{"compound": "barium palladium phosphide (BaPd2P2)", "space_group": "P4/mmm, No. 123", "method": "r2SCAN meta-GGA", "net moment [μB per atom]": 0.0}
{"compound": "potassium thallium telluride (KTlTe3)", "space_group": "Cc, No. 9", "method": "HSE06 hybrid DFT", "calculated least direct gap [eV]": 1.74}
{"compound": "indium tantalum selenide (In3TaSe4)", "space_group": "I-43m, No. 217", "method": "r2SCAN+rVV10", "volume [Å³ per atom]": 29}
{"compound": "MgZnSn2O6", "space_group": "R3", "method": "r2SCAN meta-GGA", "density-of-states mass of the electrons [mₑ]": 0.27, "electron mass in the lightest direction [mₑ]": 0.28, "electron mass in the heaviest direction [mₑ]": 0.28, "electrons' distance to the next band at their edge [eV]": 4.21, "density-of-states mass of the holes [mₑ]": 4.90, "hole mass in the lightest direction [mₑ]": 3.09}
{"compound": "cadmium(II) telluride (CdTe)", "method": "r2SCAN, of the electrons alone, at long wavelengths", "birefringence": 0.000, "refractive index": 2.740, "expt.": "refractive index 2.69 (single crystal, typical value)"}
{"compound": "silver lutetium sulfide (AgLuS2)", "space_group": "R-3m, No. 166", "method": "r2SCAN+rVV10", "shear modulus [GPa]": 20, "Young's modulus [GPa]": 55}
{"compound": "TlPb2BiTe4", "space_group": "Cmmm", "method": "r2SCAN meta-GGA", "electronic permittivity": 23.96}
{"compound": "cesium trifluorostannate (CsSnF3)", "space_group": "R3c, No. 161", "method": "HSE06 hybrid DFT", "calculated band gap [eV]": 4.8}
{"compound": "Na3AlF6", "space_group": "R3", "method": "HSE06 hybrid DFT", "calculated least direct gap [eV]": 9.22}
{"compound": "AuSn2 intermetallic", "space_group": "I4/mcm, No. 140", "method": "r2SCAN meta-GGA", "net moment [μB per atom]": 0.0}
{"compound": "barium zinc oxysulfide (BaZnOS)", "space_group": "Cmcm, No. 63", "method": "r2SCAN meta-GGA", "net moment [μB per atom]": 0.0}
{"compound": "Ba2 Br1 F2", "space_group": "P4mm, No. 99", "method": "optB86b-vdW", "energy of formation [eV per atom]": -3.1}